r2SCAN + spin-orbit coupling gives holes in the valence band of tetragonal ordered Cd0.5Zn0.5SiAs2 (space group I-4) a highest power factor over relaxation time (with a coefficient of at least 100 microvolt per K, 300 K) of 9.5 ×10¹⁰ W/(m K² s) and a highest power factor over relaxation time (with a coefficient of at least 100 microvolt per K, 600 K) of 38 ×10¹⁰ W/(m K² s).
r2SCAN+rVV10 and r2SCAN predicts that trigonal GaGeSbSe (space group P3m1) has a strongest infrared line of 189 cm-1, a strongest infrared line's intensity of 363 km/mol, a total infrared intensity of 401 km/mol and a highest polar longitudinal frequency of 297 cm-1.
DFT-r2SCAN gives tetragonal SmRh4B4 (space group P42/nmc) a highest mode slope of 6.1 cm-1/GPa, a highest mode Gruneisen parameter of 1.99, a least Gruneisen parameter of modes from 50 cm-1 of 0.5 and a bulk modulus of 240 GPa.
HSE06 + spin-orbit coupling gives SrMgBiF (space group P4/nmm) a undoped Seebeck coefficient with scattering by density of states (600 K) of -403 μV/K and a undoped Seebeck coefficient with scattering by density of states (900 K) of -245 μV/K.